{"compound": "wurtzite AlN", "space_group": "P63mc", "system": "Os on Al's site, charge -1, spin 1, about C3v symmetry, nucleus: Al with 4 N at 1.82 to 1.90 Å, 3.14 Å from the atom with the most spin, mean of 6 alike", "method": "r2SCAN on HSE06 geometries", "quadrupole coupling eQVzz/h of ²⁷Al [MHz]": -5.32, "net spin on the atom (in its Voronoi cell) [electrons]": 0.028}
{"compound": "sapphire (Al₂O₃)", "system": "Hf_Al-Hᵢ, spin state with total moment 0 μB for defect charge 0 and 1 μB for defect charge -1", "method": "r²SCAN", "remark": "such energies were too low in their lab check", "vertical photoionization energy (electron release from charge -1) [eV]": 1.57, "vertical emission energy if radiative (hole capture at charge -1) [eV]": 5.59}
{"compound": "Si(100)-(2×1), with one NH2 and one H on each dimer, and every NH2 on the same side of the row", "system": "Cl atom (bonded to 3 F, and to N of the surface) of intact adsorbed ClF3, coverage 0.85 per nm²", "method": "r2SCAN ΔSCF on r2SCAN+rVV10 geometries", "remark": "at best metastable, as a reacted form is lower; less sure, as electrons probably drifted into a level that the hole pulls down", "core-level Cl 2p3/2 binding energy (from the vacuum level of the adsorbate-free surface, calibrated to one measured line) [eV]": 206.95}
{"compound": "fourth transition state in the aqueous cleavage of the Ge-O bond of Ge(OH)3-OGe(OH)3 (a cluster model of GeO2) by acid hydrolysis with H3O⁺", "system": "6 further explicit waters, etchant at 1 mol/L, associative path; at this point: Ge-O breaks", "method": "B3LYP-D4/C-PCM", "Ge-O distance (bond to the leaving group) [Å]": 2.436, "magnitude of the imaginary frequency [cm-1]": 57}
{"compound": "hexagonal AlTi₂C", "space_group": "No. 194", "system": "N bound to the Ti vacancy", "method": "PBEsol on rescaled r2SCAN geometries", "remark": "not checked against measurements; the lone vacancy reconstructs, with one Al atom moved from its own site to a site of Ti", "log10 of the vacancies per host atom needed to trap half of the N (100 °C)": -3.1, "log10 of the vacancies per host atom needed to trap half of the N (400 °C)": -2.2, "log10 of the vacancies per host atom needed to trap half of the N (800 °C)": -1.8}
{"compound": "MoO₂Br₂ adsorbed on Cl-precovered (7.4 nm⁻²) Si-terminated Mo₃Si(110)", "system": "simulation cell of 1.35 nm² in the surface plane", "method": "RPBE//rev-vdW-DF2", "remark": "the same calculation in rev-vdW-DF2 missed its lab check on clean surfaces; the layer rearranges into a higher form than its reference, and a lower one may exist", "adsorption energy (negative if bound) [eV]": 0.06}
{"compound": "amorphous GaZnO_x (Ga/Zn = 5/1)", "system": "O atom (neighbours Ga at 1.78 Å (which has 4 O), Zn at 1.95 Å (5 O), Zn at 1.97 Å (4 O); 3.54 Å from the defect) at an O vacancy (charge 0; the missing O was bonded to 3 Ga and 1 Zn; nearest metals Ga at 1.6 Å, Ga at 1.8 Å, Ga at 2.1 Å, Zn at 2.7 Å and Ga at 3.5 Å)", "method": "LAK on r2SCAN geometries", "remark": "such values missed their lab check; a learned potential made the glass", "quadrupole coupling C_Q of ¹⁷O [MHz]": -4.66, "field-gradient asymmetry η": 0.89}
{"compound": "bixbyite Y₂O₃", "system": "Oᵢ defect, charge +1, C1 symmetry, local vibrational mode: the only one, mainly a stretch of O-O", "method": "r²SCAN", "remark": "its lab check passed, but had no case like this", "harmonic wavenumber [cm-1]": 1056, "harmonic wavenumber (¹⁸O in place of ¹⁶O at the defect's O) [cm-1]": 1027, "harmonic wavenumber (¹⁸O in place of ¹⁶O at an O 1.35 Å from the defect's O) [cm-1]": 1027}
{"compound": "a Si dangling bond (backed by one Ge, one O and one Si) near the interface of SiO2 on Si0.5Ge0.5(001) strained to Si", "system": "0.7 Å into the Si0.5Ge0.5 from interface 2, total charge 0, reaction: Si-H + HF → Si-F + H2", "method": "r²SCAN", "remark": "one path at one site in one model; the products have a lower arrangement; only H's modes are counted; not checked against measurements", "zero-point correction to the forward barrier (with hydrogen) [eV]": -0.118, "zero-point correction to the forward barrier (with deuterium) [eV]": -0.083, "zero-point correction to the reverse barrier (with hydrogen) [eV]": -0.009, "zero-point correction to the reverse barrier (with deuterium) [eV]": -0.006, "zero-point correction to the reaction energy (with hydrogen) [eV]": -0.109, "zero-point correction to the reaction energy (with deuterium) [eV]": -0.077}
{"compound": "the reaction cyclo[CCHCHCHCH]* → CHCHCHCHC* on Al/Cu-terminated η2-CuAl(001) (axes b < c < a)", "method": "rev-vdW-DF2", "remark": "not checked against measurements", "reaction energy (each species adsorbed separately) [eV]": 1.08}
{"compound": "Si-doped rutile GeO₂ (P42/mnm) with 2.08% of the Ge sites substituted (7.5×10²⁰ cm⁻³)", "system": "periodic dopants in the neutral charge state, lattice vectors of the r2SCAN-relaxed undoped host, spin-orbit effects omitted", "method": "LAK on r2SCAN geometries", "remark": "not checked against measurements", "band velocity relative to the undoped band's (corrected for the array's band folding, conduction band, at the level that one electron per dopant would reach)": 1, "spectral weight kept by the unfolded band (conduction band, at the level that one electron per dopant would reach) [%]": 99, "share of the band on Si (conduction band, at the level that one electron per dopant would reach) [%]": 0.4, "share of the band on the replaced atom before doping (conduction band, at the level that one electron per dopant would reach) [%]": 1.2}
{"compound": "protolytic elimination of HCl from RhCl₃ + PH₃ to form Rh(PH₂)Cl₂ in the gas phase", "method": "ωB97X-D3(BJ)", "Rh-P distance (new bond in the first product) [Å]": 2.12, "Rh-P Mayer bond order (new bond in the first product)": 1.39, "Hirshfeld charge on the Rh in the first product [e]": 0.34, "H-Cl distance (new bond in the second product) [Å]": 1.28, "H-Cl Mayer bond order (new bond in the second product)": 0.99}